SrPdAl$_{2}$H$_{2}$ [Cmcm], spin-restricted by r2SCAN -> formation energy -0.41 eV per atom